DFT results

Compound, Symmetry, Case, Theory, Remark, Result, lab value
CdSe, P42/mnm, "(001) surface, 6.5 Å film", DFT-PBEsol, -, CBM depth below vacuum 4.14 eV, "CdSe (wurtzite, P63mc): electron affinity = 4.95 eV (300 K)"
La4SbSi2, "I-42d, tetragonal", "substitutional Ge on the Si site, site fraction 1/8", TM, doubtful: it includes the strain energy of another functional's geometry, substitution energy E_sub -0.40 eV, -
C2Ga2TaV3, "P3m1, trigonal", "(11-20) facet, d_slab = 4.4 Å", DFT (r2SCAN), -, vacuum work function 4.00 eV, -
AlAs2B7P6, "P3m1, trigonal", -, DFT (r2SCAN), -, density of electronic states g(E) within roughly 0.4 eV on either side of the Fermi level 0.144 states/eV per atom, -
Ag3In2Sn2, "C2/m, monoclinic", "(110) facet, d_slab = 9.0 Å", OFR2, -, vacuum work function 4.21 eV, -
Au2SbSn2, "Cmc2_1, orthorhombic", "(010) facet, d_slab = 6.3 Å", HSE12s, doubtful: it includes the strain energy of another functional's geometry, surface energy 0.50 J m-2, -
S4SiSr2, "Ama2, orthorhombic", "neutral Li interstitial, 28-atom simulation cell, with respect to the elemental phases", MACE-MPA-0 (machine-learned potential), -, E_f -0.60 eV, -
GeMgNb2O8, "Cm, monoclinic", -, DFT-PBEsol, -, a 12.51 Å; b-axis length 3.813 Å; c lattice constant 6.584 Å, -
S2Se4Sn3, "C2/m, monoclinic", -, rev-vdW-DF2, -, computed minimum vertical band gap 0.660 eV, -
BeP2, P21/c, "(001) surface, 10.3 Å film", r2SCAN+D3(BJ)-ATM, -, surface energy 1.34 J m-2, -
Y3Zn9Al2, C2/m, -, DFT-PBEsol, -, density of electronic states g(E) within roughly 0.4 eV on either side of the Fermi level 0.456 states/eV per atom, -
Au2InY2, "P4/mbm, tetragonal", "neutral vacant Au site, cell size N_atoms = 30", DFT (r2SCAN), -, average outward breathing displacement of the defect's nearest neighbours -0.054 Å; largest atomic shift in the host crystal 0.121 Å, -
Au2Sb, "P6_3/mmc, hexagonal", -, DFT-PBEsol, -, cell volume per atom 21.3 Å3/atom, -
CuGe2Mg3Y3, "P-62m, hexagonal", "neutral vacant Y site, cell size N_atoms = 27", DFT (r2SCAN), -, density of electronic states g(E) within roughly 0.4 eV on either side of the Fermi level 0.331 states/eV per atom, -
KGa3, F222, -, hybrid DFT (HSE06), -, computed largest Eg near the Fermi energy 0.532 eV; computed highest occupied to lowest unoccupied eigenvalue gap 0.532 eV, -
HfZrBi, I4mm, "(110) surface, 7.9 Å film", r2SCAN+SOC, doubtful: it includes the strain energy of another functional's geometry, surface energy 1.25 J m-2, -
LaYAl2, P4/mmm, -, r2SCAN+rVV10, -, E_f -0.43 eV atom⁻¹, -
Fe6Cr2MoMn3, Immm, -, DFT-PBEsol, -, ΔE_mix vs. Fm-3m Fe2CrMn and Fm-3m Fe2MoMn 8.271 meV atom⁻¹; ν (Hill average) 0.330; isotropic aggregate VP 6.570 km s⁻¹; vt (polycrystal) 3.307 km s⁻¹; θD from the mean sound velocity 493.5 K, -
Y4RuNi3, P4/mmm, "(110) surface, 9.5 Å film", hybrid DFT (HSE06), -, computed E_gap 0.00 eV, -
Al9MoPtW, "P312, trigonal", "neutral vacant Al site (site 3 of 4), cell size N_atoms = 36", DFT (r2SCAN), -, density of electronic states g(E) within roughly 0.4 eV on either side of the Fermi level 0.435 states/eV per atom, -
CaIn4MgNi2, "Amm2, orthorhombic", "substitutional Zr on the Ca site, site fraction 1/4", r2SCAN+rVV10, -, density of electronic states g(E) within roughly 0.4 eV on either side of the Fermi level 0.421 states/eV per atom, -
CaCs2S2Se2Zn2, "C2/m, monoclinic", -, hybrid DFT (HSE06), -, isotropic shear modulus μ (Hill approximation) 16.47 GPa; VRH Young's modulus 40.77 GPa; ΔE_mix vs. C2/m Cs2CaZn2S4 and C2/m Cs2CaZn2Se4 12.73 meV atom⁻¹; ν (Hill average) 0.238; isotropic aggregate VP 3.358 km s⁻¹; vt (polycrystal) 1.970 km s⁻¹, -
TiV7, "R-3m, rhombohedral", -, DFT-PBEsol, -, density of electronic states g(E) within roughly 0.4 eV on either side of the Fermi level 1.667 states/eV per atom, -
Cu2InPd8, "C2/m, monoclinic", -, DFT-PBEsol, -, cell volume per atom 14.4 Å3/atom, -
CaNi4Sn6, "I-42m, tetragonal", -, GAM, -, density of electronic states g(E) within roughly 0.4 eV on either side of the Fermi level 0.500 states/eV per atom, -
CuLa2Pd, "Amm2, orthorhombic", "(010) facet, d_slab = 3.9 Å", DFT (r2SCAN), -, surface energy 0.96 J m-2, -
Bi4GaSi3Sn4, "Cm, monoclinic", -, DFT (LDA), doubtful, ΔE_mix vs. I4mm GaSnBi and I4mm SiSnBi 1.496 meV atom⁻¹, -
Ga2NiRh3, "P-3m1, trigonal", "(11-20) facet, d_slab = 8.4 Å", MACE-MPA-0 (machine-learned potential), -, surface energy 1.65 J m-2, -
CoSiSr, "P4/nmm, tetragonal", "(100) facet, d_slab = 7.7 Å", DFT (r2SCAN), -, density of electronic states g(E) within roughly 0.2 eV on either side of the Fermi level 0.849 states/eV per atom, -
samarium oxide fluoride, "Pnma, orthorhombic", "(010) facet, d_slab = 3.7 Å", DFT-PBEsol, -, average nearest-neighbor distance 2.224 Å; slab thickness d between the centres of the outermost atoms 2.088 Å; closest atom–atom distance 2.183 Å, -
ScZrN2, R-3m, "(11-20) surface, 8.0 Å film", hybrid DFT (HSE06), doubtful: it includes the strain energy of another functional's geometry, surface energy 2.96 J m-2, -
Zn4S3Te, R3m, "neutral S vacancy (site 5 of 6), 48-atom cell", DFT-PBEsol, -, computed highest occupied to lowest unoccupied eigenvalue gap 0.064 eV, -